Computed values

- Hf2SSeTe2 (Cm), -3% biaxial strain in the (100) plane: PBE+D3(BJ) density of states within about 0.4 eV of the Fermi energy 0.261 states/eV per atom, total energy per atom referenced to zero strain 16.16 meV per atom, mean in-plane stress (negative in compression) -3.329 GPa